Within rev-vdW-DF2, CH2CH2I on Mo(110) with 10.7 preadsorbed F atoms per nm² (1.12 nm² cell) (remark: the layer rearranges into a higher form than its reference, and a lower one may exist; an adsorbed state may be short-lived; the layer has a lower arrangement that the search missed) is found to have a shortest bond from adsorbate C to surface Mo of 2.31 Å, a shortest bond from adsorbate I to surface Mo of 2.75 Å, a longest C-H bond length within the adsorbate of 1.11 Å, a C-C bond length within the adsorbate of 1.51 Å and a C-I bond length within the adsorbate of 2.22 Å.